First-principles data

Formula; Symmetry; System; experiment; Method; Result
Ta3Fe2IrC; Fd-3m; -; -; GGA-PBE; length of lattice vector a 11.48 Å
LaYAl2O6; I-42m; -; -; GGA-PBEsol; electron band mass 0.64 m_0
AgCuIn2; P3m1; -; -; r²SCAN; "density of states N(E) averaged over approximately EF ± 0.2 eV 0.330 states/eV per atom; Fermi velocity averaged over the Fermi surface 9.706 10⁵ m/s"
aluminium trifluoride (AlF3); Pm-3m; under biaxial strain of -1% in the (001) plane; unstrained AlF3 (R-3c): band gap = 11.0 eV (approximate value); HSE06@PBE; calculated energy band gap 10.19 eV
Ti3Ir3GeSi2; P-62m; -; -; AM05; density of states N(E) averaged over approximately EF ± 0.2 eV 0.679 states/eV per atom
SrZrSb2; R-3m; -; -; GGA-PBE; atomic volume 30.8 A^3/atom
Nb2Ge; P-3m1; -; -; GGA-PBE; "density of states N(E) averaged over approximately EF ± 0.2 eV 0.571 states/eV per atom; Fermi velocity averaged over the Fermi surface 5.029 10⁵ m/s"
LaGaGe; P-6m2; -; -; GGA-PBE; "length of lattice vector a 4.361 Å; unit-cell edge length c 4.326 Å; calculated density 6.557 g/cm³; mean nearest-neighbor separation 2.785 Å"